{"formula": "RbPoO2(OH)", "sg": "P-1, no. 2", "xc": "r2SCAN shifted to the HSE06 gap with spin–orbit coupling", "onset of direct absorption at 1 per μm [eV]": 4.43, "computed onset above band gap [eV]": 0.39, "onset of direct absorption at 10 per μm [eV]": 4.70, "direct absorption at 589 nm [per μm]": 0.00, "efficiency of an ideal solar cell 0.5 μm thick by direct absorption [%]": 0.0}
{"formula": "MnF3·3H2O", "sg": "P21/c", "xc": "r2SCAN+U+rVV10 shifted to the HSE06 gap", "onset of direct absorption at 1 per μm [eV]": 3.42, "computed onset above band gap [eV]": 0.00, "onset of direct absorption at 10 per μm [eV]": 6.83, "direct absorption at 589 nm [per μm]": 0.00, "efficiency of an ideal solar cell 0.5 μm thick by direct absorption [%]": 0.8}
{"formula": "Li2PoBr6", "sg": "P-31m, no. 162", "xc": "r2SCAN+rVV10 shifted to the HSE06 gap", "onset of direct absorption at 1 per μm [eV]": 3.49, "computed onset above band gap [eV]": 0.02, "onset of direct absorption at 10 per μm [eV]": 3.62, "direct absorption at 589 nm [per μm]": 0.00, "efficiency of an ideal solar cell 0.5 μm thick by direct absorption [%]": 1.3}
{"formula": "C7H8O2S", "sg": "P-1", "xc": "r2SCAN+rVV10 shifted to the HSE06 gap", "onset of direct absorption at 1 per μm [eV]": 3.60, "computed onset above band gap [eV]": 0.05, "onset of direct absorption at 10 per μm [eV]": 3.85, "direct absorption at 589 nm [per μm]": 0.00, "efficiency of an ideal solar cell 0.5 μm thick by direct absorption [%]": 0.8}
{"formula": "Rb5Br4Cl", "sg": "I4/mmm", "xc": "r2SCAN+rVV10 shifted to the HSE06 gap", "onset of direct absorption at 1 per μm [eV]": 5.61, "computed onset above band gap [eV]": 0.04, "onset of direct absorption at 10 per μm [eV]": 6.45, "direct absorption at 589 nm [per μm]": 0.00, "efficiency of an ideal solar cell 0.5 μm thick by direct absorption [%]": 0.0}
{"formula": "Na6Mn2V4O15", "sg": "P2/c, no. 13", "xc": "r2SCAN+U shifted to the HSE06 gap", "onset of direct absorption at 1 per μm [eV]": 3.10, "computed onset above band gap [eV]": 0.01, "onset of direct absorption at 10 per μm [eV]": 4.10, "direct absorption at 589 nm [per μm]": 0.00, "efficiency of an ideal solar cell 0.5 μm thick by direct absorption [%]": 3.3}
{"formula": "SrVOF5", "sg": "Pbcm, no. 57", "xc": "r2SCAN shifted to the HSE06 gap", "onset of direct absorption at 1 per μm [eV]": 5.18, "computed onset above band gap [eV]": 0.05, "onset of direct absorption at 10 per μm [eV]": 6.46, "direct absorption at 589 nm [per μm]": 0.00, "efficiency of an ideal solar cell 0.5 μm thick by direct absorption [%]": 0.0}
{"formula": "TlSr2TaO6", "sg": "P21/c, no. 14", "xc": "r2SCAN shifted to the HSE06 gap", "onset of direct absorption at 1 per μm [eV]": 4.26, "computed onset above band gap [eV]": 0.50, "onset of direct absorption at 10 per μm [eV]": 4.63, "direct absorption at 589 nm [per μm]": 0.00, "efficiency of an ideal solar cell 0.5 μm thick by direct absorption [%]": 0.0}
{"formula": "Ba3Mo2O6N2", "sg": "R-3m, no. 166", "xc": "r2SCAN shifted to the HSE06 gap", "onset of direct absorption at 1 per μm [eV]": 4.54, "computed onset above band gap [eV]": 0.20, "onset of direct absorption at 10 per μm [eV]": 4.64, "direct absorption at 589 nm [per μm]": 0.00, "efficiency of an ideal solar cell 0.5 μm thick by direct absorption [%]": 0.0}
{"formula": "C3H13CaO11P", "sg": "P21, no. 4", "xc": "r2SCAN+rVV10 shifted to the HSE06 gap", "onset of direct absorption at 1 per μm [eV]": 7.06, "computed onset above band gap [eV]": 0.37, "onset of direct absorption at 10 per μm [eV]": 7.89, "direct absorption at 589 nm [per μm]": 0.00, "efficiency of an ideal solar cell 0.5 μm thick by direct absorption [%]": 0.0}
{"formula": "C12H20S6", "sg": "I41/a, no. 88", "xc": "r2SCAN+rVV10 shifted to the HSE06 gap", "onset of direct absorption at 1 per μm [eV]": 4.76, "computed onset above band gap [eV]": 0.11, "onset of direct absorption at 10 per μm [eV]": 5.11, "direct absorption at 589 nm [per μm]": 0.00, "efficiency of an ideal solar cell 0.5 μm thick by direct absorption [%]": 0.0}
{"formula": "C14H12S6", "sg": "C2/c, no. 15", "xc": "r2SCAN+rVV10 shifted to the HSE06 gap", "onset of direct absorption at 1 per μm [eV]": 3.10, "computed onset above band gap [eV]": 0.13, "onset of direct absorption at 10 per μm [eV]": 3.46, "direct absorption at 589 nm [per μm]": 0.00, "efficiency of an ideal solar cell 0.5 μm thick by direct absorption [%]": 3.7}